Calculated properties

At the r2SCAN+rVV10 shifted to the HSE06 gap level, Ac2 Cs2 Np1 S6 (No. 12) shows a static refractive index n(0) of 2.02, a high-frequency dielectric constant of 4.10, a refractive index at a wavelength of 589 nm of 2.10, a Δn(λ → ∞) of 0.116, a refractive-index anisotropy at 589 nm of 0.141 and a νd of 17. At the r2SCAN+U shifted to the HSE06 gap level, Bi1 Cr1 O6 Sr2 (No. 12) shows a static refractive index n(0) of 2.20, a high-frequency dielectric constant of 4.86, a refractive index at a wavelength of 589 nm of 2.40, a Δn(λ → ∞) of 0.047, a refractive-index anisotropy at 589 nm of 0.091 and a lowest photon energy with direct absorption coefficient α_dir ≥ 1 μm⁻¹ of 2.30 eV. According to r2SCAN+U shifted to the HSE06 gap, Ca1 Fe1 O6 Ti2 (No. 137) has a static refractive index n(0) of 2.37, a high-frequency dielectric constant of 5.64, a refractive index at a wavelength of 589 nm of 2.57, a Δn(λ → ∞) of 0.012, a refractive-index anisotropy at 589 nm of 0.049 and a lowest photon energy with direct absorption coefficient α_dir ≥ 1 μm⁻¹ of 2.23 eV. According to r2SCAN shifted to the HSE06 gap, Cr2 Mn1 Se6 Ti1 (No. 146) has a static refractive index n(0) of 4.46, a high-frequency dielectric constant of 19.9, a refractive index at a wavelength of 589 nm of 2.97, a Δn(λ → ∞) of 0.274, a refractive-index anisotropy at 589 nm of 0.250 and a lowest photon energy with direct absorption coefficient α_dir ≥ 1 μm⁻¹ of 0.84 eV. According to r2SCAN shifted to the HSE06 gap, As1 O7 Sc3 (No. 20) has a static refractive index n(0) of 2.01, a high-frequency dielectric constant of 4.06, a refractive index at a wavelength of 589 nm of 2.05, a Δn(λ → ∞) of 0.007, a refractive-index anisotropy at 589 nm of 0.007 and a νd of 41. According to r2SCAN shifted to the HSE06 gap, NaHF2 (I4/mcm) has a static refractive index n(0) of 1.35, a high-frequency dielectric constant of 1.81, a refractive index at a wavelength of 589 nm of 1.35, a Δn(λ → ∞) of 0.035, a refractive-index anisotropy at 589 nm of 0.035 and a νd of 130. Experimentally, NaHF2 (R-3m) has a refractive index of 1.331 (at 589 nm, greatest principal value). According to r2SCAN shifted to the HSE06 gap, Mn1 O1 S1 Sr1 (No. 62) has a static refractive index n(0) of 2.07, a high-frequency dielectric constant of 4.30, a refractive index at a wavelength of 589 nm of 2.15, a Δn(λ → ∞) of 0.111, a refractive-index anisotropy at 589 nm of 0.139 and a νd of 18. According to r2SCAN+rVV10 shifted to the HSE06 gap, CsGd2CuTeS3 (Cmcm) has a static refractive index n(0) of 2.48, a high-frequency dielectric constant of 6.14, a refractive index at a wavelength of 589 nm of 2.68, a Δn(λ → ∞) of 0.127, a refractive-index anisotropy at 589 nm of 0.200 and a lowest photon energy with direct absorption coefficient α_dir ≥ 1 μm⁻¹ of 2.75 eV. At the r2SCAN+U shifted to the HSE06 gap level, Co1 F6 K2 (No. 225) shows a static refractive index n(0) of 1.59, a high-frequency dielectric constant of 2.51, a refractive index at a wavelength of 589 nm of 1.62, a νd of 25, a lowest photon energy with direct absorption coefficient α_dir ≥ 1 μm⁻¹ of 3.96 eV and a theoretical absorption onset relative to the band gap of 0.14 eV. At the r2SCAN+rVV10 shifted to the HSE06 gap level, F6 H1 Pt1 (No. 12) shows a static refractive index n(0) of 1.89, a high-frequency dielectric constant of 3.59, a refractive index at a wavelength of 589 nm of 2.49, a Δn(λ → ∞) of 0.385, a refractive-index anisotropy at 589 nm of 0.935 and a lowest photon energy with direct absorption coefficient α_dir ≥ 1 μm⁻¹ of 2.10 eV. At the r2SCAN+rVV10 shifted to the HSE06 gap level, AgSc5Te8 (F-43m) shows a static refractive index n(0) of 2.99, a high-frequency dielectric constant of 8.92, a refractive index at a wavelength of 589 nm of 3.93, a lowest photon energy with direct absorption coefficient α_dir ≥ 1 μm⁻¹ of 2.03 eV, a theoretical absorption onset relative to the band gap of 0.62 eV and a lowest photon energy with direct absorption coefficient α_dir ≥ 10 μm⁻¹ of 2.24 eV. According to r2SCAN shifted to the HSE06 gap, Cs1 Eu1 O8 W2 (No. 15) has a static refractive index n(0) of 2.04, a high-frequency dielectric constant of 4.14, a refractive index at a wavelength of 589 nm of 2.10, a Δn(λ → ∞) of 0.057, a refractive-index anisotropy at 589 nm of 0.070 and a νd of 17.